First-principles data

Task: estimate the RPBE//r²SCAN+rVV10 result for the reaction O-Si(SiCl3)(OH)2* + H2O → O-Si(OH)3* + SiHCl3 (co-reactant's ligand exchange; following O-H* + Si2Cl6 → O-Si(SiCl3)Cl2* + HCl and then O-Si(SiCl3)Cl2* + H2O → O-Si(SiCl3)Cl(OH)* + HCl and then O-Si(SiCl3)Cl(OH)* + H2O → O-Si(SiCl3)(OH)2* + HCl; the grafted Si is bonded to one O of the surface; SiCl3 = trichlorosilyl) on α-cristobalite SiO2(101) with a single-silanol surface concentration of 4.9 × 10¹⁴ cm⁻² (simulation cell of area 1.63 nm²) (remark: not checked against measurements).
Answer: ΔE_ads of the pre-reaction complex (negative when bound) -0.44 eV, reaction energy from separated reactants to separated products -1.07 eV, ΔE from infinitely separated reactants to infinitely separated products for the best of the sites tested -1.12 eV, ΔE (separated reactants → adsorbed products, before desorption) -0.81 eV and desorption energy of the gas-phase product -0.26 eV